Al2LiNaSi4O12 (C2) by HSE06@PBE => calculated band gap Eg 7.4 eV